Simulation summary

Calculations on tetragonal Ag2Cu5 in I4/mmm with DFT-r2SCAN yield an intraband plasma frequency of 8.58 eV, an rms Fermi velocity ⟨v_F²⟩^(1/2) of 11.4 ×10⁵ m/s, a λ × ρ0 of 7.76 ×10⁻¹⁶ Ω m², a minimum unscreened plasma frequency of 8.10 eV, a Drude plasma energy (maximum over directions) of 8.81 eV and a figure of merit ρλ along the optimal transport axis of 7.20 ×10⁻¹⁶ Ω m².
With r2SCAN+U+rVV10, we obtain for rhombohedral MnCdBr4 in R-3m a bulk modulus B of 22 GPa.
Calculations on rhombohedral CrAuO2 in R-3m with r2SCAN+U yield a ⟨μ_spin(Cr)⟩ including induced moments of 3 μ_B.
With DFT-r2SCAN, we obtain for monoclinic RuBi2CaO8 in P2/m a Ca 3d partial density of states at the Fermi level per eV per Ca atom of 0.005, a Bi 6s partial density of states at the Fermi level per eV per Bi atom of 0.034, a Bi 6p partial density of states at the Fermi level per eV per Bi atom of 0.002, a Ru 4d partial density of states at the Fermi level per eV per Ru atom of 0.072 and an O 2p partial density of states at the Fermi level per eV per O atom of 0.025.
Calculations on tetragonal Ir9RhV2 in P4/mmm with DFT-r2SCAN yield an imaginary part of the interband dielectric function at 0.5 eV of 175, an imaginary part of the interband dielectric function at 0.75 eV of 87, an imaginary part of the interband dielectric function at 1 eV of 79, an imaginary part of the interband dielectric function at 1.25 eV of 70, an imaginary part of the interband dielectric function at 1.5 eV of 53 and an imaginary part of the interband dielectric function at 2 eV of 43.
Calculations on triclinic Ba3Sb2O6 in P-1 with r2SCAN shifted to the HSE06 gap yield a static index of refraction (electronic only) of 1.97, an optical dielectric constant of 3.87, a real refractive index (589 nm) of 2.03, a zero-frequency electronic birefringence Δn(0) of 0.060, a Δn(589 nm) of 0.077 and a constringence of 21.
Calculations on La3MgPt8 in R3m with DFT-r2SCAN yield an intraband plasma frequency of 3.03 eV, an rms Fermi velocity ⟨v_F²⟩^(1/2) of 4.02 ×10⁵ m/s, a λ × ρ0 of 22.7 ×10⁻¹⁶ Ω m², a minimum unscreened plasma frequency of 2.84 eV, a Drude plasma energy (maximum over directions) of 3.12 eV and a figure of merit ρλ along the optimal transport axis of 20.7 ×10⁻¹⁶ Ω m².
With DFT-r2SCAN, we obtain for tetragonal SrCeAs2O8 in I-4 a ΔE to next CB of 0.01 eV, a hole effective mass of 11 m0, a DOS effective mass m*_DOS (holes) of 19 m0, an effective density of states at the valence band edge at 300 K of 2.1e+21 per cm³ and a VB1–VB2 splitting of 0.00 eV.
Calculations on LaAsS3 in Pna21 with DFT-HSE06 yield a theoretical band gap Eg of 1.79 eV.
With DFT-r2SCAN, we obtain for rhombohedral InCu2RuY4 in R-3m an average partial charge on yttrium by Bader partitioning of 1.50 e, an average partial charge on ruthenium by Bader partitioning of -2.28 e, an average partial charge on copper by Bader partitioning of -1.14 e and an average partial charge on indium by Bader partitioning of -1.45 e.
Calculations on trigonal CoZnHgF6 in P-31c with r2SCAN+U yield a Zn-site Vzz of 1.69 ×10²¹ V/m², a Zn quadrupolar asymmetry parameter ηQ of 0.00, a size of the Zn NMR quadrupolar coupling CQ of 4.98 MHz, a highest nuclear quadrupole resonance frequency of zinc of 1.49 MHz, a Co-site Vzz of 10.0 ×10²¹ V/m² and a Co quadrupolar asymmetry parameter ηQ of 0.00.
Calculations on monoclinic InCs5Cl6 in C2/m with r2SCAN+rVV10 yield a nearest-neighbour bond length d(In–Cl) of 3.26 Å and a nearest-neighbour bond length d(Cs–Cl) of 3.41 Å.
With r2SCAN+rVV10, we obtain for Cs2HgBr in Cmcm an imaginary part of the interband dielectric function at 0.5 eV of 1.9, an imaginary part of the interband dielectric function at 0.75 eV of 2.3, an imaginary part of the interband dielectric function at 1 eV of 3.1, an imaginary part of the interband dielectric function at 1.25 eV of 3.1, an imaginary part of the interband dielectric function at 1.5 eV of 3.2 and an imaginary part of the interband dielectric function at 2 eV of 2.2.
Calculations on Mg2Nb2MoO8 in C2/c with r2SCAN+U yield a volume magnetization μ0M of 0.079 T.
Calculations on monoclinic CrTl3Rb3Br8 in C2/m with DFT-HSE06 yield a largest unsigned sphere-projected magnetic moment among chromium sites of 3.61 μ_B.
Calculations on NiAs-type FeN in P63/mmc with DFT-r2SCAN yield an intraband plasma frequency of 2.53 eV, an rms Fermi velocity ⟨v_F²⟩^(1/2) of 2.83 ×10⁵ m/s, a λ × ρ0 of 23.8 ×10⁻¹⁶ Ω m², a minimum unscreened plasma frequency of 2.42 eV, a Drude plasma energy (maximum over directions) of 2.75 eV and a figure of merit ρλ along the optimal transport axis of 21.9 ×10⁻¹⁶ Ω m².
With DFT-r2SCAN, we obtain for tetragonal GaHfRh2 in I4/mmm an interband ε2 averaged over 800–2500 nm of 14.
With DFT-r2SCAN, we obtain for monoclinic Sc4PtSe2S in P2/m an intraband plasma frequency of 2.83 eV, an rms Fermi velocity ⟨v_F²⟩^(1/2) of 3.32 ×10⁵ m/s, a λ × ρ0 of 21.8 ×10⁻¹⁶ Ω m², a minimum unscreened plasma frequency of 2.62 eV, a Drude plasma energy (maximum over directions) of 3.13 eV and a figure of merit ρλ along the optimal transport axis of 18.1 ×10⁻¹⁶ Ω m².
With DFT-r2SCAN, we obtain for Sr3Ca4Sn3N2 in Cmmm an average partial charge on strontium by Bader partitioning of 1.32 e, an average partial charge on calcium by Bader partitioning of 1.35 e, an average partial charge on tin by Bader partitioning of -1.76 e and an average partial charge on nitrogen by Bader partitioning of -2.04 e.
Calculations on monoclinic In3ScS6 in P2_1/m with DFT-HSE06 yield a theoretical band gap Eg of 2.06 eV.
Calculations on Ca2YMg5 in I4/mmm with DFT-r2SCAN yield an average partial charge on calcium by Bader partitioning of 1.20 e, an average partial charge on yttrium by Bader partitioning of 0.69 e and an average partial charge on magnesium by Bader partitioning of -0.62 e.
With r2SCAN + spin-orbit coupling, we obtain for hexagonal AgTl3I5 in P-62c a SOC-corrected r2SCAN band gap of 0.92 eV.
With r2SCAN+rVV10 shifted to the HSE06 gap, we obtain for MgCl2·2H2O in C2/m a static index of refraction (electronic only) of 1.60, an optical dielectric constant of 2.57, a real refractive index (589 nm) of 1.62, a zero-frequency electronic birefringence Δn(0) of 0.076, a Δn(589 nm) of 0.077 and a constringence of 60.
With DFT-r2SCAN, we obtain for CaPd7Te2 in I4/mmm a density of electronic states at εF of 0.50 per eV per atom.